First-principles data

Formula; Symmetry; System; Method; Calculated energy gap [eV]
In2Al3As3Sb2; Imm2; +1% biaxial strain in the (001) plane; PBE0; 1.67
MnFe4Pt3; Pm; +1% biaxial strain in the (001) plane; r2SCAN; 0.00
Ca2Cd4Zn3Ga; P-4m2; -; PBEsol; 0.00
trigonal PdCsO6Br; P312, #149; biaxial ε_∥ = +2.25%, (11-20) plane; r2SCAN; 1.76